Q: What does r²SCAN molecular dynamics give for the recoil ejection of Cl from the surface of amorphous HfO2 with 6.7 OH per nm², then modified (added HCl: 0.8 per nm²) (single trajectory, Cl bonded to 1 surface Hf atom and 1.27 Å lower than the highest atom, given 6.928 eV of kinetic energy along the outward normal, 1.19 nm² supercell, T = 0 K) (remark: a learned potential made the glass)?
A: The Cl kinetic energy perpendicular to the surface at 67.2 fs is 3.57 eV.